When rhombohedral Zn2AgLa (space group R3m, No. 160) is calculated with hybrid DFT (HSE06) (remark: doubtful: it includes the strain energy of another functional's geometry), the energy of formation is -0.2 eV per atom.
We ran hybrid DFT (HSE06) on tetragonal In3P2Sb (space group P-4m2, No. 115) and found that its energy of formation is -0.3 eV per atom.
We ran MACE-MPA-0 (machine-learned potential) on trigonal Sn11C (space group P3m1, No. 156) and found that its energy of formation is 0.3 eV per atom.
We ran rVV10 on monoclinic ordered TlGaS1.5Se0.5 (space group Cm, No. 8) and found that its energy of formation is -0.6 eV per atom.